## Ta₈VMo₃ (I4mm)
optB88-vdW results
density of electronic states g(E) within roughly 0.4 eV on either side of the Fermi level: 1.103 states/eV per atom

## Y₈Bi₃SbTe₄ (R3̄m), tellurium-site bromine (site 1 of 2), 1 in 8
LDA results
density of electronic states g(E) within roughly 0.4 eV on either side of the Fermi level: 0.462 states/eV per atom

## Ta₂NbO₆ (P4₂/mnm)
LDA results
density of electronic states g(E) within roughly 0.4 eV on either side of the Fermi level: 0.305 states/eV per atom

## Pt₇Cu (Fm3̄m), copper-site nickel, 1 in 4
HSE06 results
density of electronic states g(E) within roughly 0.4 eV on either side of the Fermi level: 0.692 states/eV per atom
spin polarization near EF: -31.82 %
largest local spin magnetic moment μ_spin: 1.408 μ_B

## HfNi₂Si₂ (I4/mmm), silicon-site germanium, 1 in 18
PBEsol results
density of electronic states g(E) within roughly 0.4 eV on either side of the Fermi level: 0.540 states/eV per atom

## V4AuC3 (P63/mmc), Ga substituting for Au, 16.7% Ga
PBEsol results
density of electronic states g(E) within roughly 0.4 eV on either side of the Fermi level: 0.564 states/eV per atom

## Sc₈GaB₁₈ (C2/c), middle pair
HSE06 results
density of electronic states g(E) within roughly 0.4 eV on either side of the Fermi level: 0.204 states/eV per atom

## AgCu₂I₄ (P4̄2m), copper-site cadmium, 1 in 8
GFN1-xTB (tight binding) results
density of electronic states g(E) within roughly 0.4 eV on either side of the Fermi level: 1.262 states/eV per atom

## Ca₂ScPd₃As₄ (P4̄m2), scandium-site titanium, 1 in 4
r2SCAN+SOC results
density of electronic states g(E) within roughly 0.4 eV on either side of the Fermi level: 0.343 states/eV per atom

## TaW₃Mo (Fmm2)
SOGGA results
density of electronic states g(E) within roughly 0.4 eV on either side of the Fermi level: 0.461 states/eV per atom

## PdZrWSe₆, sheet
r2SCAN+SOC results
density of electronic states g(E) within roughly 0.4 eV on either side of the Fermi level: 0.252 states/eV per atom

## Sr₂Rh₅Zn₅ (Pmmm)
PBEsol results
density of electronic states g(E) within roughly 0.4 eV on either side of the Fermi level: 0.633 states/eV per atom

## ZrPd₂Ag (P4/mmm), neutral vacancy on the palladium sublattice, 32-atom cell
r2SCAN results
density of electronic states g(E) within roughly 0.4 eV on either side of the Fermi level: 0.416 states/eV per atom

## TaRh₂Ga (P4/mmm), neutral vacancy on the gallium sublattice, 32-atom cell
PBEsol results
density of electronic states g(E) within roughly 0.4 eV on either side of the Fermi level: 0.568 states/eV per atom

## ZrNi₃Zn₂ (P3̄m1)
HSE06 results
density of electronic states g(E) within roughly 0.4 eV on either side of the Fermi level: 0.487 states/eV per atom

## CoCu2Al2 (R3m)
r2SCAN results
density of electronic states g(E) within roughly 0.4 eV on either side of the Fermi level: 0.450 states/eV per atom
spin polarization near EF: -29.69 %
largest local spin magnetic moment μ_spin: 1.611 μ_B

## Y₈C₃N (R3̄m)
HSE12 results
density of electronic states g(E) within roughly 0.4 eV on either side of the Fermi level: 0.383 states/eV per atom

## Y₆Si₂AsTe₃ (P1̄), neutral vacancy on the yttrium sublattice (next to 3 Si and 3 Te), 36-atom cell
PBEsol results
density of electronic states g(E) within roughly 0.4 eV on either side of the Fermi level: 0.306 states/eV per atom

## Hf3GaC (Cmcm), Mn substituting for Hf (14-fold site), 16.7% Mn
rMS-RPBEl results
density of electronic states g(E) within roughly 0.4 eV on either side of the Fermi level: 0.535 states/eV per atom
spin polarization near EF: -16.46 %
total spin magnetic moment of the cell: 2.349 μ_B
largest local spin magnetic moment μ_spin: 2.908 μ_B

## Zr₂SbP (P6₃/mmc)
PBEsol results
density of electronic states g(E) within roughly 0.4 eV on either side of the Fermi level: 0.302 states/eV per atom

## Ti₇Al₆ (R3̄m), neutral vacancy on the titanium sublattice (15-fold site), 52-atom cell
BEEF-vdW results
density of electronic states g(E) within roughly 0.4 eV on either side of the Fermi level: 0.901 states/eV per atom

## Mg₂RhIn₃ (Pmma), neutral oxygen interstitial, 24-atom cell
HSE06 results
density of electronic states g(E) within roughly 0.4 eV on either side of the Fermi level: 0.303 states/eV per atom

## Sr₅Mg₄Zn (P4/mmm), zinc-site mercury, 1 in 4
PBEsol results
density of electronic states g(E) within roughly 0.4 eV on either side of the Fermi level: 0.842 states/eV per atom

## RhAuCu₄ (F4̄3m), neutral copper-on-rhodium antisite, 24-atom cell
r2SCAN results
density of electronic states g(E) within roughly 0.4 eV on either side of the Fermi level: 0.431 states/eV per atom